| Crystal | Space group | System | Functional | Result |
|---|---|---|---|---|
| Be₂In₂Si₂O₇ | Pc, monoclinic | - | r2SCAN with independent particles and HSE06's gap, at long wavelengths | IPA birefringence Δn(0) in the static limit 0.220; long-wavelength refractive index (IPA) 1.94 |
| Al₂Si₂O₇ | C2/m, monoclinic | - | hybrid DFT (HSE06) | volume 9.7 Å³/atom |
| Na4CaFe3(PO4)4 | P-1 | - | r2SCAN+U | minimum optical vibrational frequency 62 cm⁻¹ |
| MgCo₂S₄ | Fd3̄m, cubic | temperature: 300 | hybrid DFT (HSE06) | lattice thermal cond. κ_latt ∥ c (T = 300 K, HSE06, Boltzmann eq.) 25.93 W/(m K) |